Computed values

1. 4H-carborundum (P6₃mc, No. 186), zinc incorporated on the carbon sublattice, 4H polytype, hexagonal (h) C site, charge +1, 3 unpaired electrons: DFT-HSE06 (remark: its small supercell probably lowers the symmetry; from a small supercell, whose images affect the defect strongly) on-site force constant of Zn along the softest direction 15.5 eV/Å², Zn self-force constant in the principal direction of intermediate stiffness 16.0 eV/Å², largest eigenvalue of the on-site force-constant matrix of Zn 16.0 eV/Å²
2. cubic BAs (F-43m), Zn on B's site, charge -1: DFT-HSE06 direction-independent on-site spring constant k of zinc 15.0 eV/Å²